Computed values

crystal, system, theory, remark, result
"bare Si(100), with buckled dimers (p(2×2))", "etch step (*Si)2(*SiBr)SiBr → the surface without it + SiBr2(g) (SiBr2 leaving, with its neighbour's Br; once the site has reacted with 1 Br2), 1.18 nm² cell", rev-vdW-DF2//r2SCAN+rVV10, r2SCAN+rVV10 missed its lab check on desorption; for the first to leave a perfect terrace, energy change of reaction through to fully separated products 4.82 eV; E_des(product) 2.35 eV
amorphous Si₄₀O₄₀N₁₈C₁₀H₁₄ cell representing SiOCN with 11 at.% H, "reaction Si-O + NH3 → Si-NH2 + H-O of one molecule with one Si-O bond, at one 1.62 Å bond picked as typical, with the attacked Si bonded to 3 O and 1 N, and the leaving O to 2 Si at an angle of 120° to the bond", r2SCAN+rVV10, this method missed its lab check on reaction energies; the glass is a bond-switching model; the attacked bond doesn't fully break, "energy of reaction from the separated gas molecule and glass, negative when energetically favored 1.52 eV"
OH-terminated amorphous SiO₂ (4.1 OH nm⁻²), "reaction [C2H2N3]* + Hf(NMe2)4 → NMe2* + [C2H2N3]Hf(NMe2)3 (Hf(NMe2)4 = tetrakis(dimethylamido)hafnium) at a full inhibitor layer of 1,2,4-triazole (bound by triazole + OH* → C2H2N3* + H2O; 3.4 per nm²), 1.45 nm² cell", r2SCAN+rVV10, not checked against measurements; one patch of a glass that a learned potential made; the slab has a lower form, "final-state energy with products adsorbed, relative to reactants at infinite separation -1.76 eV; ΔE, separated reactants → separated products -0.79 eV"
decomposition of adsorbed CH₂NC to adsorbed CH₂ and adsorbed CN on the W(110) surface, -, r2SCAN+rVV10//rev-vdW-DF2, not checked against measurements, ΔE_rxn (species adsorbed separately) -1.67 eV